O dangling bond (backed by one Si) near the interface of SiO2 on Si0.75Ge0.25(001) strained to Si, 5.3 Å into the amorphous SiO2 from interface 1, total charge 0, reaction: O-H → bare O + H on a nearby anion | RPBE (remark: one path at one site in one model; not checked against measurements) | barrier for the forward reaction 2.69 eV | reverse activation energy 0.38 eV | ΔE$_{rxn}$ 2.31 eV
near-interface oxygen vacancy at SiO$_2$/4H-SiC(11$\bar{2}$0), 0.0 Å into the amorphous SiO2 from interface 1, total charge 0, reaction: Si-Si + H2 → Si-H + H-Si | HISS (remark: one path at one site in one model; may include a change elsewhere in the stack; the reactants have a lower arrangement; not checked against measurements) | barrier for the forward reaction 2.02 eV | ΔE$_{rxn}$ -0.10 eV
an O vacancy near the interface of amorphous Al2O3 on amorphous InGa3Zn2O8, 5.1 Å into the amorphous Al2O3 from interface 2, total charge +1, reaction: H in the O vacancy → the vacancy + H on a nearby anion | HISS (remark: one path at one site in one model; not checked against measurements) | barrier for the forward reaction 2.08 eV
regular In–O bond near the interface between amorphous In$_2$O$_3$ and amorphous HfO$_2$ on top of it, 0.5 Å into the amorphous In2O3 from interface 1, total charge 0, reaction: among the atoms of In-O + H2, a step that breaks In-O, In-O, In-O, In-O, In-O, In-O and H-H and forms In-O, In-O, In-O, In-H, In-H, In-O, In-O, In-O and O-H | r2SCAN meta-GGA (remark: one path at one site in one model; a more direct path may be much lower; not checked against measurements) | barrier for the forward reaction 0.84 eV | reverse activation energy 1.51 eV